Calculated properties

Formula & Space group & System & Functional & Remark & Result \\
\hline
InGa2P2Sb & P3m1, #156 & (11-20) surface, 4.1 Å thick film & GGA-PBEsol & - & theoretical minimum direct energy gap 1.639 eV \\
ScHgGaO4 & R3m & (11-20) surface, 6.7 Å film & GGA-PBE & - & electron affinity 4.20 eV \\
Co2NiGe & Fm-3m & - & PET-OMat-S (machine-learned potential) & without LO-TO splitting & maximum zone-center phonon frequency (no LO-TO splitting) 254 cm^-1 \\
Mg2CdZn3O6 & P3m1 & P substituting for O (site 5 of 6), 1 in 18 & DFT-LDA & doubtful: the moment doesn't fit the electron count, so bands are partly filled on this k-mesh & total spin moment ms of the cell 1.117 μ_B; largest atomic spin magnetic moment 0.653 μ_B \\
InGaPSb & Pmm2, #25 & substitutional Hf on the In site, dopant: Hf, 12.5% & GGA-PBE & - & lattice constant a 4.270 Å; unit cell dimension b 4.309 Å; c 6.132 Å; mean distance between the dopant and its 4 nearest neighbours 2.665 Å; relative change in volume per atom 0.353 % \\
α-PbO2-type tin dioxide & Pbcn, #60 & substitutional In on the Sn site, 1 of 8 replaced & GGA-PBE & - & lattice constant a 4.789 Å; unit cell dimension b 5.875 Å; c 5.345 Å; mean distance between the dopant and its 6 nearest neighbours 2.178 Å; relative change in volume per atom 1.601 % \\
Al8P4Sb3As & R3m & neutral Sb vacancy, 32-atom cell, from the pure elements & PBE+D3(BJ) & doubtful: it includes the strain energy of another functional's geometry & E_f 2.99 eV \\
GaSe (gallium selenide) & - & neutral Ga antisite on the Se site in a sheet, 32-atom host supercell & r²SCAN & doubtful & IP 5.07 eV \\